Calculated properties

Hf<sub>4</sub>Ti<sub>2</sub>SiGeO<sub>16</sub> (Pmmm) was studied in r²SCAN, where its hole effective mass (harmonic mean over directions) equals 1.851 m₀.
Within PET-MAD-S 1.6+D3(BJ) (machine-learned potential), a cubic strontium fluoride(111) slab (16.9 Å slab) is found to have a specific surface energy of 0.55 J/m^2. As measured, it has a surface energy of 0.43 J/m² (single crystal, (111) face, cleavage).
N substituting for C (4-fold site) in HfC (P63mc) (1 in 16) was studied in HSE, where its calculated widest band gap in the vicinity of the Fermi level equals 1.011 eV and its calculated HOMO-LUMO energy gap ΔE<sub>HL</sub> equals 0.000 eV.
Within SCAN, BaCu<sub>2</sub>B<sub>2</sub>O<sub>6</sub> (I4/mcm) (remark: not the ground state) is found to have a maximum site-projected spin moment of 0.654 Bohr magnetons.
Within DFT-LDA, CoFe (Cmmm) (remark: doubtful: it includes the strain energy of another functional's geometry) is found to have a ΔH<sub>f</sub> of 0.10 eV per atom.
HfTiO4 (P-421m) was studied in CHGNet 0.3.0 (machine-learned potential), where its volume per atom equals 11.7 Å^3/atom.
Within HSE06@PBE, the (100) surface of BeCdSn2P4 (I-4) (14.2 Å film) is found to have a calculated energy gap of 0.53 eV.
Within DFT-LDA, a Ni<sub>3</sub>Te<sub>2</sub>(010) slab (P2<sub>1</sub>/m) (5.7 Å slab) is found to have a WF of 4.72 eV.
A substitutional C impurity at the N site (next to 1 Hf and 5 Ti) in HfTi<sub>3</sub>N<sub>2</sub> (Amm2) (on 1 of 8 sublattice sites) was studied in r²SCAN, where its N(E) within ~0.4 eV of E<sub>F</sub> equals 0.468 states/eV per atom.
rock-salt PbSe (Fm-3m) was studied in HSE, where its calculated direct band gap equals 0.651 eV. Experimentally, it has a smallest direct gap of 0.29 eV (rocksalt, 300 K).
Within GGA-PBE, a CdCaAsCl(11-20) slab (P-6m2) (4.7 Å slab) is found to have an electron affinity χ of 2.74 eV.
a PtNiAl<sub>3</sub>(11-20) slab (P3m1) (4.1 Å slab) was studied in GGA-PBE, where its mean nearest-neighbour (NN) spacing equals 2.493 Å, its height difference between the highest and lowest nuclei in the film equals 2.175 Å and its minimum interatomic distance equals 2.478 Å.
Within GGA-PBE, a CsGeBr<sub>2</sub>Cl(010) slab (Cm) (12.0 Å slab) is found to have a calculated direct band gap of 2.612 eV.
Within DFT-LDA, a ScGaN<sub>2</sub>(010) slab (Pmmn) (6.7 Å slab) is found to have an IP of 4.63 eV.
a TaMn(100) slab (Cmmm) (8.0 Å slab) was studied in GGA-PBE, where its mean nearest-neighbour (NN) spacing equals 2.541 Å, its height difference between the highest and lowest nuclei in the film equals 6.421 Å and its minimum interatomic distance equals 2.481 Å.
A two-dimensional (2D) nanosheet of Mo<sub>4</sub>SeS<sub>3</sub>Te<sub>4</sub> was studied in GGA-PBEsol, where its unit cell dimension a equals 6.659 Å and its thickness between the outermost atoms equals 3.532 Å.
A neutral F vacancy (site 3 of 3) in RbKAl<sub>2</sub>F<sub>8</sub> (Cmmm) (24-atom supercell, elemental reference states) was studied in r2SCAN+rVV10 (remark: doubtful: it includes the strain energy of another functional's geometry), where its formation energy E<sub>f</sub> equals 7.26 eV.
Within GGA-PBE, a substitutional La impurity at the Ce site in cerium hexaboride (CeB<sub>6</sub>) (Pm-3m) (on 1 of 4 sublattice sites) (remark: doubtful) is found to have a N(E) within ~0.4 eV of E<sub>F</sub> of 0.573 states/eV per atom, a spin polarization near the Fermi level of 51.77 %, a net μ<sub>spin</sub> per cell of 1.781 Bohr magnetons and a maximum site-projected spin moment of 0.565 Bohr magnetons.
a monoclinic silver carbonate(001) slab (9.8 Å slab) was studied in GGA-PBEsol, where its electron affinity χ equals 4.98 eV.
Within PET-MAD-S 1.6 (machine-learned potential), WMoSi<sub>4</sub> (C2/m) is found to have a bulk modulus K of 196 GPa.
A neutral F interstitial defect in magnesium oxide (MgO) (32-atom host supercell) was studied in SCAN, where its calculated widest band gap in the vicinity of the Fermi level equals 3.087 eV and its calculated HOMO-LUMO energy gap ΔE<sub>HL</sub> equals 2.271 eV. As measured, undoped MgO (Fm-3m) has a band gap of 7.7 eV (approximate).
K<sub>3</sub>LiNb<sub>4</sub>O<sub>12</sub> (R3m) was studied in DFT-LDA (remark: doubtful: it includes the strain energy of another functional's geometry), where its ΔH<sub>f</sub> equals -2.79 eV per atom.
Within optB88-vdW, Cu3AgO2 (R-3m) (remark: doubtful: the cell and its end members may not have kept one structure) is found to have a Cu<sub>2</sub>O–Ag<sub>2</sub>O mixing energy (Pn-3m endmembers as reference) of -20.21 meV atom⁻¹.
Within GGA-PBEsol, a W<sub>2</sub>Re(001) slab (Fmmm) (13.3 Å slab) is found to have a specific surface energy of 3.65 J/m^2.
Within GGA-PBE, the (111) surface of Fe3Ge (Pm-3m) (10.5 Å film) is found to have a WF of 4.59 eV.
A substitutional Si impurity at the P site in zinc germanium phosphide (ZnGeP<sub>2</sub>) (P-4m2) (on 1 of 16 sublattice sites) was studied in r²SCAN (remark: doubtful: it includes the strain energy of another functional's geometry), where its substitution energy E<sub>sub</sub> equals 1.48 eV.
Within r2SCAN+rVV10, a two-dimensional (2D) nanosheet of TaMo<sub>3</sub>Se<sub>8</sub> is found to have a N(E) within ~0.4 eV of E<sub>F</sub> of 0.320 states/eV per atom.
Within RPBE, a L12 Pt<sub>3</sub>Mn(111) slab (6.8 Å slab) is found to have a WF of 5.05 eV.
Within GGA-PBEsol, Li<sub>2</sub>TaNbO<sub>6</sub> (R-3) is found to have a ΔH<sub>f</sub> of -2.72 eV per atom.
GaAl<sub>2</sub>P<sub>3</sub> (P3m1) was studied in revPBE, where its calculated energy gap equals 1.65 eV.
Within GGA-PBEsol, a film, in (001) orientation, of lead fluoride (PbF<sub>2</sub>) (thickness ~8 Å, Cd replacing the outermost Pb atoms) is found to have a calculated energy gap of 3.63 eV.
a GeSb<sub>2</sub>Se<sub>2</sub>Te<sub>2</sub>(0001) slab (R-3m) (13.0 Å slab) was studied in r2SCAN+SOC (remark: doubtful: it includes the strain energy of another functional's geometry), where its specific surface energy equals 0.15 J/m^2.